We ran PBEsol ΔSCF on r²SCAN+rVV10 geometries on a surface Ni atom (bonded to 4 Si, and to C and Mo of the adsorbate; 0.1 Å above the adsorbate-free surface's top heavy atom) beside intact adsorbed Mo(CO)6 on bare NiSi(010), in the setting Pnma, whose b is the shortest axis (coverage 0.89 per nm²) (remark: its lab check passed, but had no case like this; the thin slab distorts; the surface is metastable, as it has a lower form; at best metastable, as a reacted form is lower; a bond of the surface opens) and found that its ΔE$_B$(Ni 2p3/2) relative to the substrate line is -0.55 eV.